Calculated properties

substitutional Ti on the Sc site at the Σ5 (210)[001] symmetric tilt grain boundary in L1₂-ordered Al₃Sc, one solute atom per 1.12 nm² by RPBE (remark: not checked against measurements) → energy change on moving the solute from a substitutional site in bulk Al₃Sc to the most stable segregation site -0.05 eV
Cl substituting for Al at the coincidence interface of Al3Sc(111) with Si-terminated 3C-SiC(111), one solute atom per 1.16 nm², matched at 4:13 surface cells, rotated by 13.9°, SiC strained by 4.1% and 4.1% by r2SCAN (remark: not checked against measurements; an idealized interface, with no sites tried inside the SiC) → energy change on moving the solute from a substitutional site in bulk Al₃Sc to the most stable segregation site -1.74 eV